Calculated properties

At the RPBE//r2SCAN+rVV10 level, the etch step (*O)2SiF2 + HF(g) + NH3(g) → (*O)SiF3 + *OH + NH3(g) (HF breaking the Si-O back bond, with NH3 as the proton's relay; once the site has reacted with 1 HF) on amorphous SiO2 with 1.4 free OH per nm² (at the Si that starts bonded to F at 1.58, F at 1.58, O at 1.59 and O at 1.61 Å, whose 1.59 Å bond breaks, 1.45 nm² cell) (remark: r2SCAN+rVV10 missed its lab check on barriers; a barrierless path may exist; one patch of a glass that a learned potential made; one site of one small amorphous model; other bonds change too; the saddle may be that of another motion; the surface is metastable, as it has a lower form) shows an activation barrier (from the adsorbed state) of 0.73 eV and a transition-state energy (relative to the separated reactants) of -0.08 eV.